DFT results

Task: estimate the PBEsol+SOC result for a substitutional P impurity at the Se site (site 1 of 2) in CrFrSe2 (R3m) (1 out of 14).
Answer: net spin moment of the cell 20.02 μB, largest spin moment on one atom 3.056 μB and largest orbital moment on one atom, in size 0.004 μB

Q: What does DFT-HSE06 give for neutral H at an interstitial site in Zn8SeTe7 (P3m1) (48 atoms/cell) (remark: doubtful)?
A: The net spin moment of the cell is 0.000 μB and the largest spin moment on one atom is 0.026 μB.

Q: What does DFT-r2SCAN give for InAg2 (001) (Cmcm) (7.2 Å thin film)?
A: The mean distance to the nearest neighbour is 2.944 Å, the distance between the film's outermost nuclei is 5.329 Å and the shortest distance between two atoms is 2.932 Å.

Q: What does r²SCAN+SOC give for Pb8Te (001) (I4/mmm) (10.0 Å thin film)?
A: The density of states within about 0.2 eV of the Fermi level is 0.547 states/eV per atom.

Q: What does DFT-HSE06 give for BiLaO4 (C2/c)?
A: The formation energy is -1.97 eV/atom.

Q: What does r²SCAN+rVV10 give for a neutral Fe vacancy (next to 2 Co, 6 Ni and 4 Pt) in Fe2Co2PtNi3 (Pmm2) (32-atom cell, from the pure elements)?
A: The formation energy is 1.96 eV.

Task: estimate the DFT (LDA) result for a sheet of RhMnSe4 (P2/m) (2 layers).
Answer: density of states within about 0.2 eV of the Fermi level 0.564 states/eV per atom, spin polarisation near the Fermi level -5.79 % and largest spin moment on one atom 2.871 μB

Q: What does DFT-r2SCAN give for a thin (10-10)-oriented layer of AlInPt4Y2 (approximately 8 Å thick, with Ni on the outermost Pt sites)?
A: The work function is 3.52 eV.